First-principles data

r²SCAN+rVV10 gives the reaction Al(iBu)3 → Al(iBu)2* + iBu* (Al(iBu)3 = triisobutylaluminium) at a full inhibitor layer of aniline (bound by aniline → C6H6N* + ½ H2; 2.6 per nm²), less one molecule per cell, on clean Mo(110) (simulation cell cross-section 1.54 nm²) a Bader partial charge on the reacting Mo atom in the transition-state structure of 0.48 e, a Bader partial charge on the reacting Al atom in the transition-state structure of 1.66 e and a Bader partial charge on the reacting C atom in the transition-state structure of -0.37 e.